Calculated properties

compound	space group	case	method	remark	result
InGaZnO4	-	recoiling O atom, layered, Ga/Zn-ordered structure, axes b < a < c, bonded to 2 Ga and 2 Zn, 182-atom cell at 0 K, kicked along [0.39 -1 -0.17], 62° from pointing at a bonded neighbour, on a line that passes 0.5 Å from the O atom 4.2 Å ahead	r2SCAN molecular dynamics	this method missed its lab check in oxides; may be off, as a trajectory didn't conserve energy well; may depend on the k-points and the cell's size	threshold displacement energy (for any lasting damage) 13.7 eV; threshold displacement energy (for a Frenkel pair, not necessarily of the struck atom) 13.7 eV
SiO$_{2}$	-	PKA on the Si sublattice, α-quartz structure, PKA bonded to 4 O, 180-atom cell, T = 0 K, directed roughly opposite one of its bonds (about 3° off the bond line), 66° from the closest bond direction, 68° to the c axis, passing 1.4 Å from the Si atom 4.7 Å downstream	r2SCAN molecular dynamics	this method missed its lab check in oxides; a lower window of damage may have been missed	threshold displacement energy (for any lasting damage) 37.4 eV
SiC	F-43m	recoiling C atom, bonded to 4 Si, 184-atom cell at 0 K, kicked about 3° off [110], 33° from pointing at a bonded neighbour, on a line that passes 0.2 Å from the C atom 3.1 Å ahead	r2SCAN molecular dynamics	not checked against measurements; may depend on what counts as a vacant site	threshold displacement energy (for a Frenkel pair, not necessarily of the struck atom) 26.0 eV
WSe$_{2}$	-	PKA on the Se sublattice, 2H polytype, 3-fold W-coordinated, 150-atom supercell at 0 K, r2SCAN+rVV10 lattice constants, recoil ~3° off a bond axis, pointing away from that neighbour, 98° from the nearest bond direction, 133° from the c axis, impact parameter 2.3 Å to the Se atom 3.0 Å ahead	r2SCAN molecular dynamics	not checked against measurements	threshold displacement energy (for any lasting damage) 10.4 eV; threshold displacement energy (for a Frenkel pair, not necessarily of the struck atom) 10.4 eV